First-principles data

Compound, Case, Theory, Remark, Nuclear quadrupole interaction constant C_Q(¹¹⁵In) [MHz], ηQ
low-density a-InGaZnO4 (ρ = 5.24 g/cm³), "In atom (bonded to 5 O; 3.09 Å from the defect) at interstitial H (charge -1; as a hydroxyl; nearest metals In at 2.5 Å, In at 2.7 Å, Zn at 2.8 Å, In at 2.8 Å and In at 3.1 Å)", r2SCAN, "such values missed their lab check, which had only other elements; a learned potential made the glass; metals trap two of the electrons, and in HSE06 such forms are almost never as stable as charge +1; includes a lasting rearrangement of the glass", 213, 0.35